Calculated properties

Ca2MgTe2I2 (space group R-3m) | r2SCAN with spin-orbit coupling | r2SCAN valence-band split-off energy 0.352 eV | spin splitting at the top of the valence band with the r2SCAN meta-GGA 0.000 meV | Rashba spin-orbit coupling strength at the top of the valence band in r2SCAN 0.00 eV Å | CB-edge spin splitting Δ_c from r2SCAN 0.000 meV | CBM Rashba splitting parameter calculated with r²SCAN 0.00 eV Å
LiInTe₂ (space group P4̄m2) | r2SCAN with spin-orbit coupling | r2SCAN valence-band split-off energy 0.820 eV | spin splitting at the top of the valence band with the r2SCAN meta-GGA 3 meV | Rashba spin-orbit coupling strength at the top of the valence band in r2SCAN 0.23 eV Å | CB-edge spin splitting Δ_c from r2SCAN 3 meV | CBM Rashba splitting parameter calculated with r²SCAN 0.28 eV Å